Calculated properties

We ran r2SCAN on a Ta(C) center in silicon carbodiimide nitride [Aea2] (remark: the spin is unsure) and found that its local magnetic moment on the Ta atom in charge state +2, within its PAW sphere is -0.15 μ_B, its local magnetic moment on the Ta atom in charge state 0, within its PAW sphere is 0.06 μ_B and its local magnetic moment on the Ta atom in charge state -2, within its PAW sphere is 0.04 μ_B.